Relaxed structures from a DFT study of N on O's site next to interstitial Ga in Ga2O3 (C2/m)

They can include metastable forms and reference structures, such as a clean host or a free molecule. Learned potentials proposed many of the starting structures, and made any amorphous part.

A periodic cell (Ga137NO203, charge +2), relaxed in r2SCAN:
341
Lattice="-8.901 -7.5993 11.2827 -7.5146 13.6787 5.6413 -10.8701 -12.1589 -5.6413" pbc="T T T"
O -11.215 -10.635 -4.294
Ga -10.258 -9.094 -4.075
O -7.273 -7.615 -3.426
O -9.727 -9.195 -2.261
O -9.705 -6.092 -2.205
Ga -13.043 -12.191 -1.693
Ga -13.043 -9.081 -1.697
Ga -12.958 -6.071 -1.669
Ga -6.831 -4.571 -1.654
Ga -12.955 -3.035 -1.665
O -12.076 -10.636 -1.421
O -11.964 -7.615 -1.407
O -5.834 -6.09 -1.361
O -11.96 -4.558 -1.378
O -5.844 -3.048 -1.375
Ga -16.176 -3.037 -1.054
Ga -10.075 -7.566 -1.029
Ga -10.053 -4.551 -1.049
Ga -3.937 -3.036 -1.044
Ga -10.46 -10.637 -0.567
O -8.199 -7.656 -0.383
O -14.289 -6.075 -0.362
O -8.172 -4.578 -0.355
O -14.287 -3.026 -0.357
O -8.164 -1.524 -0.356
O -14.283 0.019 -0.362
O -14.311 -12.171 -0.347
O -14.309 -9.112 -0.349
O -16.341 -4.549 0.35
O -10.208 0.008 0.349
O -16.368 1.527 0.347
O -16.352 -10.643 0.363
O -10.331 -9.046 0.424
O -16.353 -7.595 0.357
O -10.228 -6.084 0.359
O -10.219 -3.04 0.356
O -16.338 -1.5 0.357
O -4.111 -1.526 0.354
Ga -14.476 -10.642 1.048
Ga -14.46 -4.548 1.046
Ga -2.238 -1.535 1.031
Ga -8.329 0.002 1.04
Ga -14.45 1.503 0.99
Ga -2.248 1.522 1.015
Ga -14.49 -13.7 1.055
Ga -14.488 -7.58 1.054
Ga -8.341 -6.066 1.061
Ga -8.336 -3.035 1.052
Ga -14.45 -1.515 1.052
O -12.528 -10.64 1.335
O -12.586 -7.558 1.379
O -6.433 -6.086 1.364
O -12.552 -4.545 1.372
O -18.67 -3.037 1.381
O -6.429 -3.044 1.377
O -12.538 -1.504 1.383
O -18.712 -0.028 1.381
O -6.426 0.004 1.387
O -12.501 1.54 1.403
O -6.395 3.039 1.383
Ga -11.43 3.041 1.501
Ga -17.773 1.502 1.565
Ga -17.681 -10.643 1.674
Ga -17.681 -7.598 1.667
Ga -11.562 -6.059 1.671
Ga -17.669 -4.553 1.658
Ga -5.436 -4.564 1.66
Ga -11.553 -3.031 1.661
Ga -17.674 -1.525 1.655
Ga -5.44 -1.523 1.666
Ga -11.518 -0.004 1.677
Ga -5.414 1.511 1.67
Ga -11.659 -9.072 1.768
O -14.789 -12.162 2.21
O -14.788 -9.122 2.206
O -8.689 -7.597 2.199
O -14.832 -6.062 2.206
O -8.695 -4.555 2.209
O -14.811 -3.027 2.206
O -8.689 -1.513 2.205
O -14.785 0.015 2.209
O -2.587 -0.004 2.178
O -8.708 1.544 2.193
N -14.688 3.039 2.221
O -2.589 3.051 2.174
O -8.703 4.537 2.196
O -17.22 -16.718 3.43
O -17.21 -13.682 3.441
O -17.205 -10.645 3.442
O -17.204 -7.604 3.434
O -11.087 -6.087 3.437
O -17.204 -4.555 3.429
O -4.965 -4.566 3.43
O -11.081 -3.049 3.433
O -17.213 -1.499 3.431
O -4.956 -1.519 3.437
O -4.945 1.515 3.444
O -17.241 1.601 3.379
Ga -13.282 3.039 3.433
O -11.329 3.041 3.395
O -4.944 4.557 3.439
O -4.952 7.604 3.432
O -11.095 -9.12 3.481
O -11.041 -0.026 3.451
Ga -16.01 3.042 3.457
O -11.044 6.107 3.455
Ga -14.353 -12.165 3.995
Ga -14.353 -9.12 3.991
Ga -8.224 -7.598 3.981
Ga -14.345 -6.075 3.975
Ga -20.457 -4.552 3.994
Ga -8.216 -4.559 3.981
Ga -14.336 -3.032 3.977
Ga -20.469 -1.52 3.978
Ga -8.223 -1.523 3.979
Ga -14.325 0.016 3.985
Ga -8.195 1.519 3.957
Ga -8.188 4.565 3.96
Ga -14.328 6.061 3.991
Ga -8.212 7.604 3.985
O -19.476 0.023 4.239
O -19.475 -12.165 4.272
O -13.352 -10.643 4.255
O -19.473 -9.121 4.264
O -13.355 -7.599 4.26
O -19.467 -6.076 4.266
O -7.225 -6.082 4.257
O -13.349 -4.556 4.261
O -19.465 -3.027 4.274
O -7.224 -3.039 4.263
O -13.344 -1.511 4.275
O -7.224 -0.003 4.26
O -7.211 3.039 4.254
O -7.211 6.084 4.259
O -7.218 9.124 4.272
O -13.268 1.47 4.366
O -13.27 4.608 4.368
Ga -17.571 -15.2 4.582
Ga -17.567 -12.161 4.601
Ga -11.453 -10.64 4.649
Ga -17.566 -9.121 4.596
Ga -11.45 -7.59 4.626
Ga -17.557 -6.081 4.585
Ga -11.439 -4.567 4.592
Ga -17.556 -3.044 4.583
Ga -5.314 -3.048 4.584
Ga -11.43 -1.551 4.599
Ga -17.585 -0.027 4.608
Ga -5.326 -0.006 4.601
Ga -5.317 3.04 4.6
Ga -5.302 6.088 4.587
Ga -11.432 7.629 4.608
Ga -11.369 1.419 4.694
Ga -11.368 4.66 4.696
O -15.672 -15.218 5.285
O -15.682 -12.172 5.296
O -15.683 -9.125 5.289
O -9.554 -7.601 5.287
O -15.677 -6.076 5.28
O -21.804 -4.56 5.28
O -9.552 -4.564 5.283
O -15.678 -3.019 5.278
O -21.807 -1.522 5.279
O -9.543 -1.528 5.297
O -15.709 0.061 5.256
O -9.527 1.535 5.27
O -15.91 3.042 5.304
O -9.525 4.547 5.27
O -9.54 7.608 5.299
O -9.559 10.637 5.287
O -17.754 -16.727 5.992
O -17.73 -13.697 6.007
O -17.735 -10.647 6.002
O -11.614 -9.123 6.018
O -17.731 -7.601 5.992
O -11.611 -6.081 5.997
O -17.726 -4.555 5.984
O -5.478 -4.564 5.99
O -11.606 -3.042 5.996
O -17.734 -1.51 5.995
O -5.486 -1.528 6.003
O -11.576 -0.028 6.043
O -11.57 3.041 6.006
O -11.576 6.109 6.046
O -11.609 9.118 6.005
O -17.843 1.45 6.066
Ga -15.843 -13.682 6.704
Ga -21.983 -12.148 6.689
Ga -15.854 -10.643 6.7
Ga -21.975 -9.117 6.686
Ga -9.716 -9.123 6.696
Ga -15.847 -7.602 6.688
Ga -21.974 -6.086 6.676
Ga -9.713 -6.084 6.684
Ga -15.844 -4.563 6.683
Ga -9.714 -3.052 6.689
Ga -21.976 -3.047 6.677
Ga -15.849 -1.527 6.694
Ga -9.694 -0.031 6.731
Ga -15.838 1.514 6.698
Ga -9.693 3.039 6.711
Ga -15.84 4.572 6.699
Ga -9.69 6.11 6.73
Ga -9.713 9.127 6.695
O -20.1 -15.164 7.023
O -20.069 -12.155 7.02
O -13.943 -10.643 7.014
O -20.065 -9.121 7.013
O -13.939 -7.599 7.013
O -20.063 -6.087 7.013
O -7.805 -6.084 7.015
O -13.937 -4.554 7.01
O -20.065 -3.05 7.017
O -7.807 -3.049 7.022
O -13.942 -1.508 7.001
O -20.1 -0.04 7.022
O -7.796 -0.007 7.018
O -13.94 1.527 7.011
O -7.793 3.038 7.012
O -13.942 4.559 7.013
O -7.791 6.086 7.014
Ga -19.068 -13.663 7.302
Ga -12.953 -12.159 7.318
Ga -19.072 -10.637 7.304
Ga -12.955 -9.121 7.313
Ga -19.068 -7.606 7.288
Ga -12.949 -6.077 7.298
Ga -19.065 -4.569 7.276
Ga -6.809 -4.566 7.295
Ga -12.947 -3.032 7.293
Ga -19.072 -1.537 7.299
Ga -6.816 -1.533 7.311
Ga -12.95 0.006 7.314
Ga -12.938 3.043 7.285
Ga -12.952 6.081 7.316
Ga -19.171 1.473 7.41
O -22.345 -13.67 7.846
O -22.33 -10.633 7.847
O -16.202 -9.122 7.847
O -22.323 -7.597 7.846
O -10.075 -7.601 7.84
O -16.197 -6.08 7.839
O -22.327 -4.566 7.831
O -10.078 -4.567 7.839
O -16.2 -3.039 7.84
O -16.199 0.003 7.838
O -10.044 1.511 7.849
O -16.216 3.042 7.833
O -10.042 4.568 7.847
O -16.202 -12.169 7.856
O -22.342 -1.54 7.853
O -10.058 -1.542 7.864
O -10.055 7.619 7.865
O -10.082 10.639 7.852
O -18.574 -4.562 9.04
O -18.596 -10.642 9.076
O -24.727 -9.118 9.073
O -12.476 -9.124 9.079
O -18.588 -7.615 9.06
O -24.735 -6.086 9.067
O -12.477 -6.078 9.069
O -12.481 -3.026 9.065
O -18.59 -1.504 9.068
O -12.47 0.012 9.076
O -18.609 1.517 9.125
O -12.474 3.043 9.063
O -12.472 6.077 9.077
Ga -15.735 -9.126 9.619
Ga -21.839 -7.593 9.613
Ga -9.613 -7.601 9.607
Ga -15.709 -6.084 9.604
Ga -21.841 -4.563 9.589
Ga -9.61 -4.564 9.605
Ga -15.709 -3.033 9.607
Ga -21.845 -1.533 9.618
Ga -9.598 -1.528 9.636
Ga -15.739 0.007 9.621
Ga -9.597 1.517 9.631
Ga -15.744 3.044 9.618
Ga -9.593 4.562 9.628
O -20.859 -9.117 9.909
O -14.736 -7.61 9.902
O -20.843 -6.074 9.918
O -8.617 -6.083 9.906
O -14.732 -4.558 9.9
O -8.613 -3.052 9.925
O -20.843 -3.049 9.919
O -14.735 -1.505 9.893
O -20.866 -0.006 9.911
O -14.745 1.528 9.892
O -14.745 4.56 9.893
Ga -18.95 -9.123 10.234
Ga -25.088 -7.604 10.217
Ga -12.834 -7.601 10.221
Ga -18.914 -6.094 10.182
Ga -25.086 -4.563 10.203
Ga -12.828 -4.551 10.212
Ga -18.914 -3.033 10.184
Ga -12.83 -1.506 10.227
Ga -12.831 1.53 10.231
Ga -12.83 4.556 10.228
Ga -12.828 7.596 10.232
Ga -18.959 -0.009 10.274
O -10.948 -7.605 10.916
O -17.039 -6.088 10.912
O -23.186 -4.561 10.884
O -10.947 -4.552 10.911
O -17.04 -3.029 10.913
O -10.945 -1.512 10.924
O -17.065 0 10.932
O -10.939 1.523 10.924
O -17.07 3.038 10.933
O -10.936 4.559 10.921
O -13.007 -6.081 11.624
O -19.034 -4.558 11.555
O -13.003 -3.029 11.623
O -19.111 -1.527 11.641
O -12.998 0.007 11.634
O -12.994 3.043 11.632
O -12.993 6.076 11.631
O -19.125 1.516 11.665
Ga -17.171 -4.559 12.297
Ga -23.352 -3.024 12.276
Ga -11.136 -3.016 12.309
Ga -17.223 -1.522 12.331
Ga -17.228 1.517 12.345
O -21.403 -3.057 12.686
O -15.319 -1.525 12.666
O -21.444 -0.012 12.669
O -15.32 1.518 12.656
O -15.322 4.556 12.656
Ga -14.311 -3.034 12.949
Ga -14.327 0 12.943
Ga -14.327 3.037 12.94
Ga -14.328 6.074 12.933
Ga -20.426 -1.511 12.967
O -17.58 -0.007 13.494
O -17.582 3.038 13.495
O -19.989 1.528 14.726
Ga -17.12 3.039 15.267
O -16.132 4.563 15.56

A periodic cell (Ga137NO203), relaxed in r2SCAN:
341
Lattice="-8.901 -7.5993 11.2827 -7.5146 13.6787 5.6413 -10.8701 -12.1589 -5.6413" pbc="T T T"
O -11.148 -10.64 -4.257
Ga -10.151 -9.121 -3.978
O -7.322 -7.58 -3.447
O -9.691 -9.127 -2.197
O -9.701 -6.073 -2.2
Ga -12.962 -12.159 -1.669
Ga -12.951 -9.11 -1.66
Ga -6.839 -4.549 -1.667
Ga -12.947 -3.031 -1.653
Ga -12.957 -6.073 -1.645
O -11.975 -10.64 -1.37
O -11.961 -7.594 -1.368
O -5.848 -6.067 -1.377
O -11.963 -4.553 -1.364
O -5.836 -3.036 -1.382
Ga -16.2 -3.045 -1.051
Ga -10.095 -10.64 -1.007
Ga -10.053 -7.593 -1.044
Ga -10.057 -4.554 -1.042
Ga -3.928 -3.036 -1.043
O -8.171 -7.581 -0.359
O -8.168 -4.547 -0.357
O -14.3 -3.048 -0.369
O -8.159 -1.514 -0.368
O -14.297 0.005 -0.392
O -14.28 -12.16 -0.349
O -14.276 -9.119 -0.346
O -14.289 -6.074 -0.341
O -16.378 -1.548 0.322
O -10.208 0.012 0.32
O -16.372 1.52 0.322
O -16.345 -10.639 0.36
O -10.257 -9.093 0.372
O -16.336 -7.591 0.37
O -10.225 -6.067 0.36
O -16.349 -4.562 0.36
O -10.222 -3.025 0.363
O -4.09 -1.513 0.359
Ga -8.321 -3.042 1.038
Ga -14.49 -1.56 0.988
Ga -2.196 -1.517 1.046
Ga -14.49 1.522 1.011
Ga -2.184 1.521 1.044
Ga -14.457 -13.689 1.061
Ga -14.462 -10.644 1.065
Ga -14.462 -7.592 1.069
Ga -8.337 -6.072 1.05
Ga -14.463 -4.569 1.056
Ga -8.326 -0.001 1.05
Ga -8.327 3.043 1.052
O -12.592 -1.552 1.332
O -12.552 -10.647 1.387
O -12.56 -7.59 1.39
O -6.429 -6.058 1.381
O -12.553 -4.562 1.382
O -18.674 -3.034 1.378
O -6.409 -3.034 1.366
O -18.67 0.004 1.383
O -6.412 0.013 1.385
O -12.568 1.522 1.403
O -6.413 3.032 1.388
Ga -11.598 -0.045 1.547
Ga -11.601 3.091 1.546
Ga -17.698 -10.637 1.654
Ga -11.581 -9.115 1.678
Ga -17.692 -7.594 1.66
Ga -11.553 -6.077 1.669
Ga -17.681 -4.554 1.664
Ga -5.422 -4.549 1.661
Ga -11.558 -3.043 1.668
Ga -17.677 -1.516 1.665
Ga -5.424 -1.514 1.668
Ga -17.668 1.519 1.672
Ga -5.4 1.522 1.659
O -14.936 -0.053 2.078
O -14.937 3.098 2.075
O -14.816 -12.166 2.211
O -14.809 -9.122 2.213
O -8.725 -7.58 2.215
O -14.821 -6.079 2.221
O -8.691 -4.552 2.205
O -14.828 -3.051 2.204
O -8.625 -1.529 2.187
O -2.554 0.005 2.202
O -2.551 3.034 2.211
O -8.626 4.569 2.19
O -8.684 1.521 2.266
O -10.887 -0.205 3.234
O -10.892 3.251 3.233
O -17.22 -16.716 3.415
O -17.233 -13.671 3.425
O -17.226 -10.638 3.427
O -11.093 -9.126 3.444
O -17.223 -7.6 3.433
O -11.095 -6.084 3.443
O -17.215 -4.559 3.436
O -4.947 -4.559 3.431
O -11.124 -3.047 3.447
O -17.207 -1.511 3.442
O -4.911 -1.537 3.43
O -4.963 1.52 3.443
O -4.913 4.578 3.44
O -11.127 6.092 3.444
O -4.96 7.599 3.448
O -17.209 1.519 3.454
Ga -14.609 -0.105 3.859
Ga -14.611 3.15 3.857
Ga -14.348 -12.165 3.984
Ga -14.346 -9.124 3.987
Ga -8.219 -7.602 3.977
Ga -14.345 -6.085 3.989
Ga -20.468 -4.557 3.975
Ga -8.213 -4.566 3.976
Ga -14.341 -3.047 3.978
Ga -20.481 -1.526 3.975
Ga -8.225 -1.536 3.971
O -13.843 1.523 4
Ga -10.799 1.523 3.991
Ga -7.956 1.518 3.978
Ga -8.225 4.569 3.974
Ga -14.349 6.094 3.97
Ga -8.221 7.594 3.978
O -13.398 -1.473 4.218
O -13.403 4.522 4.212
O -19.498 -12.146 4.257
O -13.355 -10.646 4.27
O -19.492 -9.125 4.258
O -13.353 -7.605 4.273
O -19.472 -6.068 4.285
O -7.219 -6.085 4.259
O -13.358 -4.565 4.277
O -19.477 -3.037 4.263
O -7.215 -3.048 4.257
O -7.142 -0.069 4.257
O -19.494 -0.002 4.268
O -7.141 3.104 4.259
O -7.218 6.081 4.263
O -7.234 9.114 4.252
Ga -17.585 -15.191 4.568
Ga -17.584 -12.153 4.586
Ga -11.446 -10.644 4.602
Ga -17.578 -9.121 4.586
Ga -11.442 -7.604 4.598
Ga -17.564 -6.079 4.591
Ga -11.445 -4.57 4.604
Ga -17.567 -3.043 4.595
Ga -5.308 -3.044 4.592
Ga -11.471 -1.527 4.606
Ga -17.612 -0.001 4.634
Ga -5.258 -0.025 4.6
Ga -5.255 3.062 4.605
Ga -11.475 4.572 4.605
Ga -5.311 6.083 4.607
Ga -11.449 7.613 4.602
O -9.357 1.522 5.232
O -15.693 -15.183 5.259
O -15.688 -12.156 5.279
O -15.685 -9.122 5.282
O -9.554 -7.607 5.284
O -15.681 -6.089 5.29
O -21.805 -4.562 5.278
O -9.548 -4.569 5.28
O -15.682 -3.054 5.284
O -21.803 -1.528 5.289
O -9.549 -1.528 5.277
O -15.755 -0.072 5.307
O -15.756 3.112 5.307
O -9.552 4.57 5.278
O -9.55 7.605 5.283
O -9.55 10.643 5.286
Ga -12.55 1.52 5.371
O -17.761 -16.69 5.953
O -17.745 -13.666 5.989
O -17.74 -10.635 5.992
O -11.611 -9.127 6.002
O -17.736 -7.603 5.991
O -11.61 -6.095 6.003
O -17.731 -4.567 5.995
O -5.476 -4.566 5.988
O -11.614 -3.085 6
O -17.768 -1.547 6.012
O -5.464 -1.533 6.005
O -17.732 1.518 6.016
O -11.617 6.127 5.995
O -11.604 9.131 5.998
O -11.642 -0.26 6.155
O -11.644 3.304 6.154
Ga -15.86 -13.661 6.683
Ga -21.963 -12.161 6.713
Ga -15.852 -10.633 6.682
Ga -21.965 -9.118 6.701
Ga -9.725 -9.123 6.69
Ga -15.85 -7.601 6.689
Ga -21.964 -6.079 6.682
Ga -9.721 -6.086 6.686
Ga -15.847 -4.567 6.693
Ga -9.718 -3.053 6.688
Ga -21.976 -3.046 6.679
Ga -15.878 -1.54 6.706
Ga -9.736 -0.036 6.695
Ga -15.757 1.518 6.681
Ga -9.737 3.08 6.695
Ga -15.884 4.577 6.707
Ga -9.717 6.095 6.688
Ga -9.711 9.125 6.686
N -13.782 1.517 6.85
O -20.054 -15.203 7.037
O -20.057 -12.161 7.024
O -13.942 -10.639 7.017
O -20.057 -9.117 7.021
O -13.94 -7.609 7.022
O -20.06 -6.079 7.028
O -7.811 -6.083 7.004
O -13.941 -4.582 7.033
O -20.073 -3.052 7.023
O -7.803 -3.047 6.998
O -20.065 0.002 7.026
O -7.814 -0.002 7.006
O -7.814 3.047 7.01
O -7.802 6.09 7.008
O -13.983 -1.59 7.065
O -13.989 4.626 7.059
Ga -19.064 -13.68 7.309
Ga -12.951 -12.158 7.309
Ga -19.068 -10.639 7.301
Ga -12.944 -9.126 7.308
Ga -19.064 -7.598 7.296
Ga -12.941 -6.096 7.31
Ga -19.062 -4.561 7.294
Ga -6.815 -4.565 7.286
Ga -12.933 -3.072 7.317
Ga -19.093 -1.529 7.314
Ga -6.823 -1.521 7.291
Ga -19.06 1.518 7.318
Ga -12.941 6.108 7.307
Ga -13.014 -0.089 7.471
Ga -13.019 3.127 7.467
O -16.211 -12.147 7.843
O -16.204 -9.118 7.844
O -22.325 -7.593 7.842
O -10.076 -7.604 7.844
O -22.334 -4.565 7.831
O -10.072 -4.57 7.845
O -22.323 -1.531 7.848
O -10.089 1.523 7.802
O -10.067 7.612 7.846
O -10.065 10.643 7.843
O -22.316 -13.68 7.866
O -22.31 -10.635 7.859
O -16.203 -6.086 7.855
O -16.231 -3.06 7.858
O -10.024 -1.553 7.867
O -16.176 0.004 7.856
O -16.179 3.03 7.855
O -10.021 4.599 7.868
O -18.601 -10.639 9.075
O -24.736 -9.125 9.076
O -12.47 -9.121 9.079
O -18.582 -7.596 9.062
O -24.742 -6.082 9.059
O -12.465 -6.087 9.081
O -18.587 -4.562 9.063
O -12.464 -3.046 9.095
O -18.605 -1.517 9.081
O -18.605 1.515 9.091
O -12.468 6.08 9.082
O -12.443 -0.026 9.185
O -12.447 3.06 9.179
Ga -15.725 -9.114 9.614
Ga -21.856 -7.593 9.604
Ga -9.604 -7.602 9.615
Ga -15.724 -6.079 9.626
Ga -21.858 -4.564 9.594
Ga -9.607 -4.56 9.617
Ga -15.722 -3.043 9.618
Ga -21.853 -1.529 9.618
Ga -9.606 -1.522 9.642
Ga -15.733 -0.003 9.632
Ga -9.629 1.525 9.595
Ga -15.737 3.036 9.633
Ga -9.593 4.572 9.64
O -20.855 -9.107 9.905
O -14.731 -7.598 9.911
O -20.861 -6.077 9.916
O -8.616 -6.081 9.896
O -14.729 -4.561 9.916
O -20.858 -3.05 9.899
O -8.617 -3.044 9.914
O -14.733 -1.522 9.921
O -20.869 -0.006 9.91
O -14.722 1.517 9.892
O -14.74 4.558 9.916
Ga -18.939 -9.116 10.219
Ga -25.095 -7.6 10.218
Ga -12.82 -7.604 10.239
Ga -18.939 -6.079 10.21
Ga -25.093 -4.558 10.208
Ga -12.817 -4.568 10.24
Ga -18.941 -3.043 10.221
Ga -18.962 -0.004 10.246
Ga -12.822 7.602 10.225
Ga -12.827 -1.548 10.299
Ga -12.827 1.518 10.308
Ga -12.83 4.583 10.284
O -10.93 -7.601 10.928
O -17.054 -6.077 10.946
O -23.199 -4.563 10.884
O -10.931 -4.563 10.934
O -17.061 -3.04 10.918
O -17.069 -0.004 10.93
O -10.928 1.522 10.943
O -17.071 3.031 10.931
O -10.926 4.573 10.946
O -10.927 -1.534 10.961
O -12.979 -6.079 11.638
O -19.111 -4.566 11.604
O -19.126 -1.528 11.647
O -19.128 1.514 11.647
O -12.996 6.079 11.641
O -12.991 -3.046 11.661
O -12.988 0.002 11.689
O -12.993 3.039 11.681
Ga -23.395 -2.995 12.263
Ga -11.091 -3.041 12.35
Ga -17.225 -1.518 12.323
Ga -17.243 1.516 12.339
O -21.498 -3.002 12.609
O -15.314 -1.518 12.658
O -21.463 0.007 12.654
O -15.331 1.515 12.652
O -15.332 4.555 12.654
Ga -20.467 -1.51 12.949
Ga -14.34 6.075 12.935
Ga -14.333 -3.039 12.965
Ga -14.336 0.001 12.967
Ga -14.345 3.036 12.956
O -17.593 -0.007 13.488
O -17.595 3.037 13.488
O -19.99 1.525 14.72
Ga -17.125 3.036 15.26
O -16.132 4.555 15.538
